Computed values

compound	space group	system	method	remark	result	measured
a free-standing (010) film of 6 cation layers cut from polar orthorhombic (Pca21) HfO2	-	polar axis c, with 2 NH3 taken up on each face per 26 Å² cell	one-shot HSE06 on r2SCAN+rVV10 orbitals and geometries	not checked against measurements	surface energy γ (mean of both faces, relative to the crystal and free NH3 at 0 K) 0.62 J m-2; E_rel w.r.t. monoclinic P21/c bulk and NH3(g) at 0 K 241.3 meV per cation	-
(100) slab in vacuum with 8 cation layers cleaved from bulk rock-salt AlN (space group Fm-3m)	-	2 by 2 cell, each surface having taken up 2 H2O for every 32 Å²	r2SCAN+rVV10	this method missed its lab check; it may have no barrier to the lower form; only metastable	surface energy γ (mean of both faces, relative to the crystal and free H2O at 0 K) -0.55 J m-2; adsorption energy per H2O relative to the bare film (negative if favorable) -2.392 eV	-
a free-standing (111) film of 5 cation layers cut from non-polar orthorhombic (Pbcn) Hf0.5Zr0.5O2	-	indexed on a 4.9 × 5.7 × 5.2 Å cell, Hf and Zr in alternate planes, with 1 HF taken up on each face per 48 Å² cell	r2SCAN on r2SCAN+rVV10 geometries	not checked against measurements; it may have no barrier to the lower form; only metastable	surface energy γ (mean of both faces, relative to the crystal and free HF at 0 K) 0.57 J m-2; E_rel w.r.t. monoclinic P21/c bulk and HF(g) at 0 K 279.3 meV per cation	-
a free-standing (111) film of 5 cation layers cut from cubic (fluorite, Fm-3m) CeO2	-	with 1 × (3 O replaced by 2 N) on each face per 51 Å² cell	LDA on r2SCAN+rVV10 geometries	not checked against measurements	surface energy γ (mean of both faces, relative to the crystal and free NH3 and H2O at 0 K) 2.75 J m-2; energy relative to the bulk cubic (fluorite, Fm-3m) phase and free NH3 and H2O at 0 K 874.8 meV per cation; substitution energy relative to the bare film per 3 O replaced with 2 N, with NH3 as reactant and H2O as product (negative if favourable) 5.503 eV; magnitude of the vacuum potential step across the slab 0.00 eV	-
a free-standing (110) film of 10 cation layers cut from rock salt (Fm-3m) ZnO	-	2×2 cell, with 3 H2O taken up on each face per 51 Å² cell	r2SCAN on r2SCAN+rVV10 geometries	the same calculation in r2SCAN+rVV10 missed its lab check	surface energy γ (mean of both faces, relative to the crystal and free H2O at 0 K) -0.01 J m-2; adsorption energy per H2O relative to the bare film (negative if favorable) -1.883 eV	-
a free-standing (010) film of 6 cation layers cut from polar orthorhombic (Pca21) ZrO2	-	polar axis c, with 2 NH3 taken up on each face per 27 Å² cell	LDA on r2SCAN+rVV10 geometries	not checked against measurements	surface energy γ (mean of both faces, relative to the crystal and free NH3 at 0 K) 0.03 J m-2; E_rel w.r.t. monoclinic P21/c bulk and NH3(g) at 0 K 47.6 meV per cation	-
(20-23) hexagonal Co surface	P6_3/mmc	vicinal, unreconstructed, terrace plane: (10-11), terrace termination: short d_12, edge termination: lowest PBEsol energy, min. CN: 7 (Co)	RPBE on rescaled PBEsol geometries	not checked against measurements	surface energy γ 2.23 J m-2	Co (phase not stated): mean surface energy 1.95 J/m² (at melting point)
(465) cubic Pt surface	Fm-3m	non-reconstructed, misoriented from the (111) plane	RPBE on rescaled PBEsol geometries	not checked against measurements	surface energy γ 1.37 J m-2	Pt (Fm-3m): mean surface energy 2.28 J/m² (solid at melting point)
free-standing rutile (P42/mnm) GeO2(110) slab with 4 cation layers	-	oxygen added in peroxide form, 1 O per side in a 36 Å² (2×1) cell	r2SCAN+rVV10	not checked against measurements	surface energy γ (mean of both faces, relative to the crystal and free O2 at 0 K) 1.96 J m-2; energy above the bulk rutile polymorph (P42/mnm) plus free O2 at 0 K 548.1 meV per cation; ΔE_rxn for bare film + O2 → surface peroxide, per O added (negative if exothermic) 1.205 eV; magnitude of the vacuum potential step across the slab 0.00 eV; Δ(E_vac − E_VBM) relative to the bare film (bulk VBM, mean of the two faces) 0.13 eV	-
Ni	Fm-3m	(11 -1 1) surface, unreconstructed, vicinal to (100)	RPBE on rescaled PBEsol geometries	not checked against measurements	surface energy γ 2.02 J m-2	-
(322) cubic W surface	Im-3m	non-reconstructed, misoriented from the (211) plane	RPBE on rescaled PBEsol geometries	not checked against measurements	surface energy γ 3.41 J m-2	W (Im-3m): mean surface energy 2.9 J/m²
free-standing 7-cation-layer (11-20) slab of hexagonal P-3m1 La2O3	-	Miller indices referred to a 3.9 × 3.9 × 6.1 Å cell, clean surface	one-shot HSE06 on r2SCAN+rVV10 orbitals and geometries	not checked against measurements	surface energy γ (mean of both faces) 1.04 J m-2; energy referenced to the hexagonal bulk (P-3m1) 384.3 meV per cation	-
isolated slab of 10 cation layers cut parallel to the (010) plane of β-Ga2O3 (space group C2/m)	-	indexed with a = 12.2 Å, b = 3.0 Å, c = 5.8 Å, O adatoms in a peroxo configuration, 3 per 69 Å² cell on each face	r2SCAN+rVV10	not checked against measurements	surface energy γ (mean of both faces, relative to the crystal and free O2 at 0 K) 2.08 J m-2; E_rel (ref. bulk β C2/m + free O2, T = 0 K) 448.2 meV per cation; ΔE_rxn for bare film + O2 → surface peroxide, per O added (negative if exothermic) 0.427 eV; magnitude of the vacuum potential step across the slab 0.00 eV	-
freestanding (210) film of orthorhombic TiO2 (brookite, space group Pbca) with a thickness of 4 cation layers	-	hkl in the 9.2 × 5.4 × 5.1 Å cell setting, 4 HF/73 Å² adsorbed on each face	one-shot HSE06 on r2SCAN+rVV10 orbitals and geometries	not checked against measurements	surface energy γ (mean of both faces, relative to the crystal and free HF at 0 K) -0.48 J m-2; adsorption energy per HF relative to the bare film (negative if favorable) -1.415 eV	-
Ir	Fm-3m	(7 5 -1) surface, unreconstructed, vicinal to (110)	PBEsol	not checked against measurements	surface energy γ 3.40 J m-2	-